Simulation summary

| Formula | Symmetry | Functional | Elastic Debye temperature [K] |
|---|---|---|---|
| NaTh3 | Pm-3m, #221 | DFT (PBEsol) | 160.3 |
| Ga5P4As | Cm | SevenNet-l3i5 (machine-learned potential) | 352.8 |
| Mg4SiGe | P4/mmm, #123 | DFT (PBE) | 491.1 |
| CdSnAsP | Cc, #9 | PET-OMat-S (machine-learned potential) | 250.0 |